Calculations on the reaction SiBr3CH3* → SiBr2CH3* + Br* on Mo(110) with r2SCAN+rVV10//rev-vdW-DF2 (remark: the same calculation in rev-vdW-DF2 missed its lab check; further bonds break past the saddle) yield an activation barrier from the adsorbed reactant of 0.06 eV and an energy of the transition state relative to the gas-phase reactant of -1.05 eV.

Calculations on the dissociation of CH3C(C)(CH2)NH2* into CH3C(CH2)NH2* and C* on Mo/N-terminated β-Mo2N(001) with RPBE//rev-vdW-DF2 yield an activation barrier from the adsorbed reactant of 0.85 eV.

With r2SCAN+rVV10//rev-vdW-DF2, we obtain for the reaction Rh(CH2CHCH2)(CO)2* → Rh(CH2CHCH2)(CO)* + CO* on Si-terminated MnP-type RhSi(011) (axes b < a < c) (remark: the same calculation in rev-vdW-DF2 missed its lab check) an activation barrier from the adsorbed reactant of 0.57 eV and an energy of the transition state relative to the gas-phase reactant of -2.58 eV.

With optB88-vdW//rev-vdW-DF2, we obtain for the elementary step CH3CH(CH2)OH* + * → CH3C(CH2)OH* + H* on Cu(111) (remark: the same calculation in rev-vdW-DF2 missed its lab check) an activation barrier from the adsorbed reactant of 0.91 eV.

Calculations on the elementary step SiHF* + * → SiH* + F* on Rh(211) with RPBE//rev-vdW-DF2 yield an activation barrier from the adsorbed reactant of 1.16 eV.

Calculations on AlHCl* → AlCl* + H* on the Al-terminated RuAl(100) surface with optB88-vdW//rev-vdW-DF2 (remark: the same calculation in rev-vdW-DF2 missed its lab check) yield an activation barrier from the adsorbed reactant of 0.80 eV.

Calculations on the bond-breaking step that turns adsorbed CH2CH into adsorbed C2H2 plus hydrogen adatom on N/Ti-terminated TiN(100) with optB88-vdW//rev-vdW-DF2 (remark: the same calculation in rev-vdW-DF2 missed its lab check) yield an activation barrier from the adsorbed reactant of 1.70 eV.

With rev-vdW-DF2, we obtain for the reaction SiH3OCH(CH2N(CH3)2)(CH3)* → dmap* + SiH3* on Ni/Si-terminated NiSi(010) (axes b < a < c) (dmap: 1-dimethylamino-2-propoxide) (remark: this method missed its lab check; the saddle has no imaginary mode on a rigid slab; the barrier may be too low, as DFT didn't follow the whole path; it probably has a faster way to split) an activation barrier from the adsorbed reactant of 0.01 eV and an energy of the transition state relative to the gas-phase reactant of -1.61 eV.

With r2SCAN+rVV10//rev-vdW-DF2, we obtain for the reaction Al(C2H5)F2* → AlF2* + C2H5* on Al-terminated Al3Ta(110) (remark: the same calculation in rev-vdW-DF2 missed its lab check) an activation barrier from the adsorbed reactant of 0.98 eV and an energy of the transition state relative to the gas-phase reactant of -1.47 eV.

With optB88-vdW//rev-vdW-DF2, we obtain for the reaction Ni(CO)4* → Ni(CO)3* + CO* on Al/Ni-terminated NiAl(110) precovered with 3.2 CH3 per nm² (slab cell with a surface area of 0.94 nm²) (remark: the same calculation in rev-vdW-DF2 missed its lab check on clean surfaces' barriers; it may split as it lands) an activation barrier from the adsorbed reactant of 0.06 eV.

With optB88-vdW//rev-vdW-DF2, we obtain for the reaction C2H2* → CHC* + H* on Ru(0001) (remark: the same calculation in rev-vdW-DF2 missed its lab check) an activation barrier from the adsorbed reactant of 0.73 eV and an energy of the transition state relative to the gas-phase reactant of -2.27 eV.

With rev-vdW-DF2, we obtain for the reaction CH3CC* → CH2CC* + H* on Si-terminated tetragonal MoSi2(112) (remark: this method missed its lab check; the surface itself rearranges) an activation barrier from the adsorbed reactant of 1.74 eV.

Calculations on the reaction Pt(CH3)3* → Pt(CH3)2* + CH3* on Pt(111) with r2SCAN+rVV10//rev-vdW-DF2 (remark: the same calculation in rev-vdW-DF2 missed its lab check) yield an activation barrier from the adsorbed reactant of 0.62 eV.

With r2SCAN+rVV10//rev-vdW-DF2, we obtain for the elementary step CH3CH2CH2* → CH3CHCH2* + H* on the Ni-terminated (100) surface of δ-Ni2Si (axes b < a < c) (remark: the same calculation in rev-vdW-DF2 missed its lab check) an activation barrier from the adsorbed reactant of 0.13 eV.

Calculations on the reaction Ta(NH2)Br3* → Ta(HBr)(NH)Br2* on N-terminated ε-TaN(10-11) with r2SCAN+rVV10//rev-vdW-DF2 (remark: the same calculation in rev-vdW-DF2 missed its lab check; only an estimate, as no saddle converged) yield an activation barrier from the adsorbed reactant of 1.94 eV.

Calculations on the reaction CH2CCHCCH2* → CH2CCHCCH* + H* on Si-terminated PtSi(011) (axes b < a < c) with RPBE//rev-vdW-DF2 yield an activation barrier from the adsorbed reactant of 1.50 eV.